Task: estimate the r2SCAN on HSE06 geometries result for nitrogen on the oxygen site in c-indium(III) oxide (charge +2, spin 1/2, about C1 symmetry, nucleus: In with 5 O at 2.11 to 2.23 Å and 1 N at 2.32 Å, 2.32 Å from the atom with the most spin).
Answer: CQ(¹¹⁵In) 138 MHz and net spin within the atom's Voronoi cell -0.002 electrons